Computed values

| crystal | case | method | remark | SD of the initial-state In 3d CLS over atomic sites [eV] |
|---|---|---|---|---|
| pseudomorphic In0.5Al0.5As on In0.5Ga0.5As(001) | mean line of the regular In atoms inside the In0.5Ga0.5As in a stack | PBEsol on HSE06 geometries | one small model of the interface; the alloy is an ordered stand-in | 0.00 |
| In₀.₅Ga₀.₅As(110) with an overlayer of Al₂O₃ | mean line of the regular In atoms inside the In0.5Ga0.5As in a stack | PBEsol on HSE06 geometries | one small model of the interface; the alloy is an ordered stand-in | 0.06 |